First-principles data

Q: What does HSE06 hybrid DFT give for Y4CNO2 [No. 139]?
A: The DOS near EF (about ±0.2 eV) is 0.151 states/eV per atom.